Simulation summary

formula, symmetry, system, method, remark, result
monoclinic La4N2Te2Se, "C2/m, No. 12", electrons, HSE06 + SOC, -, S at carrier concentration 1e+18 cm⁻³ and T = 300 K -563 μV K⁻¹; S at carrier concentration 1e+19 cm⁻³ and T = 300 K -366 μV K⁻¹; S at carrier concentration 1e+20 cm⁻³ and T = 300 K -175 μV K⁻¹; S at carrier concentration 1e+21 cm⁻³ and T = 300 K -31 μV K⁻¹
hexagonal Ba3Pt2ZrO9, "P63/mmc, No. 194", T = 300 K, DFT (r2SCAN), -, κL along a 3.4 W/m-K; lattice thermal conductivity along the b axis 3.4 W/m-K; c-axis lattice thermal conductivity 3.5 W/m-K
orthorhombic Mg3HgS4, "Pmn21, No. 31", holes, r2SCAN + SOC, -, S at carrier concentration 1e+18 cm⁻³ and T = 300 K 626 μV K⁻¹; S at carrier concentration 1e+19 cm⁻³ and T = 300 K 430 μV K⁻¹; S at carrier concentration 1e+20 cm⁻³ and T = 300 K 248 μV K⁻¹; S at carrier concentration 1e+21 cm⁻³ and T = 300 K 108 μV K⁻¹
monoclinic Na2TiOS2, "P21/c, No. 14", -, DFT (r2SCAN), -, u_rms(O) along a at 298 K 0.138 Å; b-axis RMS displacement of O at 298 K 0.114 Å; u_rms of O along c at 298 K 0.103 Å; u_rms(S) along a at 298 K 0.119 Å; b-axis RMS displacement of S at 298 K 0.125 Å; u_rms of S along c at 298 K 0.120 Å
gamma-NaFeO2, -, -, r2SCAN+U and HSE06, signs depend on the cell's orientation, piezoelectric stress coefficient e14 0.02 C/m²
tetragonal AgAlGeS4, "I-4, No. 82", T = 300 K, DFT (r2SCAN), -, κL along a 2.4 W/m-K; lattice thermal conductivity along the b axis 2.4 W/m-K; c-axis lattice thermal conductivity 2.5 W/m-K
trigonal TlAlMo2O8, "P-3m1, No. 164", electrons, HSE06 + SOC, -, S at carrier concentration 1e+18 cm⁻³ and T = 900 K -844 μV K⁻¹; S at carrier concentration 1e+19 cm⁻³ and T = 900 K -646 μV K⁻¹; S at carrier concentration 1e+20 cm⁻³ and T = 900 K -447 μV K⁻¹; S at carrier concentration 1e+21 cm⁻³ and T = 900 K -247 μV K⁻¹
orthorhombic Cs2ZrSe3, "Cmcm, No. 63", -, r2SCAN+rVV10, without LO-TO splitting, highest phonon wavenumber at q = 0 (without LO–TO splitting) 296 cm-1
monoclinic InGa2As3, "Cc, No. 9", holes, HSE06 + SOC, -, S at carrier concentration 1e+18 cm⁻³ and T = 900 K 605 μV K⁻¹; S at carrier concentration 1e+19 cm⁻³ and T = 900 K 420 μV K⁻¹; S at carrier concentration 1e+20 cm⁻³ and T = 900 K 236 μV K⁻¹; S at carrier concentration 1e+21 cm⁻³ and T = 900 K 101 μV K⁻¹
triclinic Er2(SeO3)3, "P-1, No. 2", -, DFT (r2SCAN), -, F_vib(50 K) 65 meV/atom; F_vib(100 K) 63 meV/atom; F_vib(200 K) 50 meV/atom; F_vib(298 K) 30 meV/atom; F_vib(600 K) -67 meV/atom; F_vib(1000 K) -251 meV/atom
hawleyite (CdS), -, electrons, r2SCAN + SOC, -, maximum power factor divided by relaxation time at 300 K 1.6 ×10¹⁰ W/(m K² s); maximum power factor divided by relaxation time at 600 K 4.3 ×10¹⁰ W/(m K² s); maximum power factor divided by relaxation time at 900 K 7.8 ×10¹⁰ W/(m K² s)
rhombohedral Rb2Sn2O3, "R-3m, No. 166", -, DFT (r2SCAN), -, shortest Sn–O bond length 2.05 Å; shortest Rb–O bond length 3.06 Å